Calculated properties

At the PBEsol level, the (10-10) surface of Be2GaTi3 in P-3m1 (3.7 Å film) shows an electronic DOS in a window of about ±0.2 eV centered on the Fermi energy of 1.215 states/eV per atom. At the optB86b-vdW level, a sheet of TaSn3Se8 in C2/m (2 layers) (remark: doubtful) shows an electronic DOS in a window of about ±0.2 eV centered on the Fermi energy of 0.243 states/eV per atom. According to PBEsol, a (001) slab of hafnium molybdenum silicide (HfMo2Si6) in C222 (13.0 Å film) has an electronic DOS in a window of about ±0.2 eV centered on the Fermi energy of 0.400 states/eV per atom. At the LDA level, the (100) Bi2O2Te surface in I4/mmm (5.9 Å film) shows an electronic DOS in a window of about ±0.2 eV centered on the Fermi energy of 0.198 states/eV per atom. According to PBEsol, the (100) WGeSi surface in Cmcm (4.6 Å film) (remark: doubtful) has an electronic DOS in a window of about ±0.2 eV centered on the Fermi energy of 0.867 states/eV per atom. According to RPBE, ZrTiNiSi3 in Amm2 has an electronic DOS in a window of about ±0.2 eV centered on the Fermi energy of 0.735 states/eV per atom. At the LDA level, aluminum vanadium telluride (AlVTe4) in P2/m shows an electronic DOS in a window of about ±0.2 eV centered on the Fermi energy of 0.663 states/eV per atom, an electron spin polarization in an energy window around E_F of 11.97 % and a max. atomic spin moment m_s of 0.330 Bohr magnetons. At the r²SCAN level, Ra in Im-3m shows an electronic DOS in a window of about ±0.2 eV centered on the Fermi energy of 1.129 states/eV per atom and a Fermi-surface average of v_F of 4.003 10⁵ m/s.